DFT results

[r²SCAN] CrSi2P2Cl2 (Cm): density = 2.56 g/cm³, cohesive energy = 3.86 eV/atom